According to r²SCAN+rVV10 with HSE06 band edges, orthorhombic CuSe₂(010) deposited on cubic Rb₂PbCl₆(110) (remark: this method failed a lab check: a barrier's change between two metals on one substrate) has an electron barrier of 0.254 eV and a hole barrier of 2.02 eV. According to r²SCAN+rVV10 with HSE06 band edges, C49 ZrSi₂(010) deposited on rhombohedral BaTiF₆(10-10) (remark: this method failed a lab check: a barrier's change between two metals on one substrate) has an electron barrier of 0.540 eV and a hole barrier of 6.10 eV. According to r²SCAN+rVV10 with HSE06 band edges, cubic NiAl(110) deposited on hexagonal CaP(10-10) (remark: this method failed a lab check: a barrier's change between two metals on one substrate) has an electron barrier of 0.224 eV and a hole barrier of 0.802 eV. At the r²SCAN+rVV10 with HSE06 band edges level, tetragonal TiAl(110) deposited on cubic GaP(110) (remark: this method failed a lab check: a barrier's change between two metals on one substrate) shows an electron barrier of 1.18 eV and a hole barrier of 1.03 eV. According to r²SCAN+rVV10 with HSE06 band edges, hexagonal Ta₃AlC₂(0001) deposited on olivine-type BeAl₂O₄(100) (remark: this method failed a lab check: a barrier's change between two metals on one substrate) has an electron barrier of 4.39 eV and a hole barrier of 4.02 eV. According to r²SCAN+rVV10 with HSE06 band edges, Fm-3m Al(110) on I4/mmm La2O2Te(103) (remark: this method failed a lab check: a barrier's change between two metals on one substrate) has an electron barrier of 0.902 eV and a hole barrier of 1.72 eV. At the r²SCAN+rVV10 with HSE06 band edges level, hexagonal Y₅Ge₃(0001) deposited on rhombohedral MgTiO₃(0001) (remark: this method failed a lab check: a barrier's change between two metals on one substrate) shows an electron barrier of 0.602 eV and a hole barrier of 4.66 eV. According to r²SCAN+rVV10 with HSE06 band edges, tetragonal NbPd₃(001) deposited on cubic Cu₃NbSe₄(110), lattice match 2 (remark: this method failed a lab check: a barrier's change between two metals on one substrate) has an electron barrier of 0.828 eV and a hole barrier of 1.32 eV. According to r²SCAN+rVV10 with HSE06 band edges, orthorhombic CuTe(001) deposited on SiO₂(101) [P4₁2₁2] (remark: this method failed a lab check: a barrier's change between two metals on one substrate) has an electron barrier of 3.17 eV and a hole barrier of 4.38 eV. At the r²SCAN+rVV10 with HSE06 band edges level, P21/m NbSe3(001) on Pm-3m BaSnO3(110) (remark: this method failed a lab check: a barrier's change between two metals on one substrate) shows an electron barrier of -0.242 eV and a hole barrier of 2.83 eV. At the r²SCAN+rVV10 with HSE06 band edges level, Fm-3m PaAs(100) on C2/m AlNbO4(001) (remark: this method failed a lab check: a barrier's change between two metals on one substrate) shows an electron barrier of 0.366 eV and a hole barrier of 4.75 eV. At the r²SCAN+rVV10 with HSE06 band edges level, anti-ThCr2Si2-type Gd₂BiO₂(001) deposited on cubic ZnGa₂O₄(100) (remark: this method failed a lab check: a barrier's change between two metals on one substrate; 4f levels left out) shows an electron barrier of 0.215 eV and a hole barrier of 4.20 eV.